K₃O₄Br in I4/mmm by HSE06 => density of states N(E) averaged over approximately EF ± 0.2 eV 1.242 states/eV per atom
GaPtSrBa in R3m by HSE06 => density of states N(E) averaged over approximately EF ± 0.2 eV 0.809 states/eV per atom, average electron speed at the Fermi level 3.435 10⁵ m/s
Ru₇Ti in P6̄m2 by PBEsol => density of states N(E) averaged over approximately EF ± 0.2 eV 0.974 states/eV per atom
ordered SnSe₀.₅Te₀.₅ in Pmmn, in the unit cell of Pb₂SeTe by HSE06 => density of states N(E) averaged over approximately EF ± 0.2 eV 0.035 states/eV per atom
Y₄PNS₂ in P2/m by PBEsol => density of states N(E) averaged over approximately EF ± 0.2 eV 0.295 states/eV per atom, Hill shear modulus 72.12 GPa, polycrystalline Young's modulus (Hill) 177.0 GPa, Poisson's ratio νH in the Hill approximation 0.227, longitudinal wave speed cL in a polycrystal 6.392 km/s, polycrystalline shear wave velocity 3.798 km/s
In₄N₂PAs in R3m by LDA => density of states N(E) averaged over approximately EF ± 0.2 eV 0.147 states/eV per atom
Zr5Te in Cmmm, at 8 GPa by PBEsol => density of states N(E) averaged over approximately EF ± 0.2 eV 1.146 states/eV per atom
Al₂CoFe in Fm3̄m by r²SCAN => density of states N(E) averaged over approximately EF ± 0.2 eV 0.678 states/eV per atom, average electron speed at the Fermi level 3.618 10⁵ m/s, Hill shear modulus 142.2 GPa, polycrystalline Young's modulus (Hill) 344.4 GPa, stiffness matrix element C11 357.6 GPa, stiffness matrix element C12 119.5 GPa